DFT results

Crystal  System  Method  Remark  Defect effective U parameter centered on charge state +1 [eV]  Defect effective U parameter centered on charge state 0 [eV]
zinc substituting for hafnium near the interface of amorphous HfO2 on amorphous InGa3Zn2O8  at a depth of 0.1 Å in amorphous InGa3Zn2O8 from interface 1, 6-fold coordinated by O  HISS  one site in one model; includes a wider rearrangement of the stack; involves a charge at which the stack's own anions bond to each other; not converged with the cell's size; the same calculation in HSE06 missed its lab check  1.60  -0.11